Crystal; System; Functional; Remark; min E_seg vs. substitutional solute in bulk Al (E_seg < 0: segregation favored) [eV]
Bi impurity at the Σ9 (221)[1-10] symmetric tilt grain boundary in face-centered cubic Al; area per solute atom of 0.96 nm²; RPBE; the same calculation in r2SCAN missed its lab check; -0.72